[r2SCAN+rVV10//rev-vdW-DF2] SiBrCH₃ bound to the silicon-terminated (101̄1) face of hexagonal-phase MoSi₂ (remark: the same calculation in rev-vdW-DF2 missed its lab check; some starts fell apart, so it may be short-lived): energy of formation from CH₄(g), SiH₄(g), HBr(g) and H₂(g) = -1.69 eV
[ωB97M-V//ωB97X-D3(BJ)] gas-phase dissociative electron attachment e⁻ + TiMeCl3 → TiCl3⁻ + CH3 (remark: not checked against measurements; unsure, as CCSD(T) disagrees): 0 K thermochemical limit for the reaction = -0.07 eV
[DFT-HSE06] oxygen vacancy (V_O) close to the interface between amorphous Al₂O₃ and amorphous InGa₃Zn₂O₈, distance from interface 1 into the amorphous InGa₃Zn₂O₈: 2.6 Å (remark: one site in one model; shallow levels aren't counted; includes a wider rearrangement of the stack; a lower structure may be missing): stable charge state at the a-InGa₃Zn₂O₈ VBM = 2 e, thermodynamically stable charge state for E_F at the a-InGa₃Zn₂O₈ CBM = 0.00 e
[rev-vdW-DF2] HBr adsorbed on the bare (111) facet of Cu, coverage 1.14 per nm², reacted: split into Br (on Cu) and H (on Cu), 1 Br-H bond opened (remark: the same calculation in r2SCAN+rVV10 missed its lab check; other products may be lower): reactive adsorption energy from the gas (negative if exothermic) = -1.61 eV
[binary-encounter-Bethe (BEB) theory on Hartree-Fock orbitals with an ωB97M-V threshold] gaseous Mo(SiH3)F5, name: pentafluoro(silyl)molybdenum (remark: not checked against measurements; Hartree-Fock's electronic state may differ from DFT's): total electron impact ionisation cross-section at 12 eV = 0.101 Å², total electron impact ionisation cross-section at 15 eV = 0.359 Å², total electron impact ionisation cross-section at 20 eV = 1.70 Å², total electron impact ionisation cross-section at 30 eV = 5.50 Å², total electron impact ionisation cross-section at 50 eV = 9.38 Å², total electron impact ionisation cross-section at 70 eV = 10.9 Å²
[r2SCAN + Boltzmann transport] Cu-terminated θ-CuAl2(100) with a flat, clean surface, primitive surface mesh (remark: this method missed its lab check on pure metals): non-specularity 1 − p of electron scattering (0 if specular) = 0.441, dρ/d(1/t) per surface in the thick-film limit, averaged over transport directions = 6.43 μΩ cm nm, thickness-normalised excess resistivity Δρ·d for one surface of a thick film, current in the [001] direction = 5.73 μΩ cm nm, thickness-normalised excess resistivity Δρ·d for one surface of a thick film, current in the [010] direction = 7.14 μΩ cm nm, degree of diffuse electron scattering 1 - p without relaxation (0 when purely specular) = 0.378, excess resistivity × film thickness per surface, thick-film limit, assuming completely diffuse surface scattering = 14.59 μΩ cm nm
[r2SCAN-D4//ωB97X-D3(BJ)] gas-phase OH⁺ formation via e⁻ + HfCl₃(OH) → HfCl₃ + OH⁺ + 2e⁻ (remark: not checked against measurements): 0 K thermochemical limit for the reaction = 18.67 eV
[r2SCAN on r2SCAN+rVV10 geometries] bare C54-phase TiSi₂(001), surface Ti atom (bonded to 8 Si, and to Cl of the adsorbate; level with the adsorbate-free surface's top heavy atom; one of 2 alike) beside reacted TaCl5 (split into Cl4Ta (on Si and Ti) and Cl (on Ti)), θ = 0.64 nm⁻² (remark: the thin slab distorts; the surface is metastable, as it has a lower form; other products may be lower): Bader effective charge of titanium in the ground state = 1.28 e, final-state partial charge on Ti from Bader analysis, including the charge of the core hole = 0.89 e, initial-state Ti 2p3/2 CLS range over like atoms (max − min) = 0.29 eV
[transition-state theory on optB88-vdW//r2SCAN+rVV10] a-Al₂O₃ with an OH site density of 7.2 sites/nm², reaction O-H* + Mo(NMe2)4 → O-Mo(NMe2)3* + HNMe2 (Mo(NMe2)4 = tetrakis(dimethylamido)molybdenum) at a full inhibitor layer of bis(dimethylamino)dimethylsilane (bound by SiMe2(NMe2)2 + H* → SiC4H12N* + C2H7N; 1.8 per nm²), A = 1.11 nm², P = 10 Pa (remark: not checked against measurements; from a constrained structure, not a true saddle; its electronic state is in doubt; one patch of a glass that a learned potential made; the slab has a lower form; with estimated vibrations): common logarithm of the net per-site reaction rate in s⁻¹ at 150 °C, competition from other reactions ignored = -9.5, common logarithm of the net per-site reaction rate in s⁻¹ at 250 °C, competition from other reactions ignored = -8.7, common logarithm of the net per-site reaction rate in s⁻¹ at 350 °C, competition from other reactions ignored = -8.1
[RPBE//rev-vdW-DF2] CH₃F adsorbed on the Al-terminated (110) surface of γ-TiAl (remark: the same calculation in rev-vdW-DF2 missed its lab check): chemisorption or physisorption energy (negative if bound) = 0.04 eV, formation energy taking CH₄(g), HF(g) and H₂(g) as reference states = 1.25 eV
[DFT-r2SCAN] InGaZnO₄ with an amorphous structure, Ga atom (bonded to 4 O; 3.87 Å from the defect) at interstitial H (charge -1; as H on metal; nearest metals Zn at 1.7 Å, In at 1.9 Å, Zn at 2.7 Å, In at 2.9 Å and Ga at 3.3 Å) (remark: such values missed their lab check; a learned potential made the glass; usually not the lowest form at this charge; includes a lasting rearrangement of the glass): ⁷¹Ga quadrupole coupling constant (C_Q) = 20.6 MHz, quadrupolar asymmetry parameter η_Q = 0.40
[detailed balance with unit sticking on RPBE//rev-vdW-DF2] CH₂CH₂CH₂CH₂CHCH ring adsorbed on Mo(321) (remark: the same calculation in rev-vdW-DF2 missed its lab check on binding energies): common logarithm of the desorption rate coefficient k_des in s⁻¹ at 200 °C = 10.5, common logarithm of the desorption rate coefficient k_des in s⁻¹ at 300 °C = 11.7, common logarithm of the desorption rate coefficient k_des in s⁻¹ at 400 °C = 12.5
[DFT-HSE06] O vacancy with added H near the interface of orthorhombic Hf0.5Zr0.5O2(100) on amorphous SiO2, in o-Hf₀.₅Zr₀.₅O₂, 0.7 Å away from interface 1 (remark: one site in one model; this method missed its lab check): isotropic Zr-91 hyperfine coupling constant of the atom with the largest spin density, charge state 0 = 102.8 MHz
[PBEsol on r2SCAN geometries] extra Co atom in porous organosilicate glass (SiCOH) with two methyl groups to three Si, lowest-energy site per supercell, averaged over supercells (remark: not checked against measurements; the glass is a bond-switching model; this method may prefer other sites): E(+/0) - E_VBM = 3.34 eV, E(0/-) - E_VBM = 4.68 eV
[rev-vdW-DF2] the reaction SiI3N(C(CH3)(NCH3))(CH3)* → SiI2N(C(CH3)(NCH3))(CH3)* + I* on Co/Si-terminated CoSi(100) (remark: the saddle is mainly another motion than the bond's breaking): r(Si···I) of the scissile bond in the transition structure = 2.55 Å, imaginary frequency of the transition state (magnitude, rigid slab) = 32 cm^-1, q_Bader(ads) at the TS = -0.15 e, ZPE(TS) − ZPE(reactant state) = 0.00 eV
[DFT (LDA)] a 5-layer stack of WSe2 in AbA BcB AbA BcB CaC stacking, sites lettered from the bottom, anions in capitals (remark: not checked against measurements): van der Waals gap between the facing atomic planes of layers 1 and 2 from the bottom = 3.079 Å, van der Waals gap between the facing atomic planes of layers 2 and 3 from the bottom = 3.088 Å, van der Waals gap between the facing atomic planes of layers 3 and 4 from the bottom = 3.088 Å, van der Waals gap between the facing atomic planes of layers 4 and 5 from the bottom = 3.079 Å